Computed values

We ran PBEsol on a (100) slab of ordered TiSi0.5Ge0.5 (C2/m) (6.5 Å film) and found that its work function φ is 3.71 eV.
We ran PBEsol+SOC on a (100)-oriented slab of TaAl3 (tantalum trialuminide) (about 8 Å thick) and found that its work function φ is 4.43 eV.
When a 2D sheet of ordered Hf0.5Ti0.5SeTe (Pm) (1 layer) is calculated with LDA (remark: doubtful), the work function φ is 5.21 eV.
When a (001)-oriented slab of Fe (iron) (about 13 Å thick, with Ta for the outermost Fe) is calculated with MS2, the work function φ is 4.90 eV.
When a 2D sheet of MoReS3Se (Pm) (3 layers) is calculated with rev-vdW-DF2 (remark: doubtful), the work function φ is 4.40 eV.
When a (11-20) slab of tantalum niobium silicide TaNbSi (P3m1) (5.0 Å film) is calculated with PBE, the work function φ is 4.14 eV.
We ran PBE+D3(BJ) on a 2D sheet of TiS2 (titanium disulfide) (P-3m1) (1 layer) and found that its work function φ is 5.72 eV.
When a (100) slab of rutile ruthenium dioxide (4.5 Å film) is calculated with PBEsol, the work function φ is 5.42 eV. Experimentally, RuO2 (tetragonal, P42/mnm) has a work function of 5.2 eV.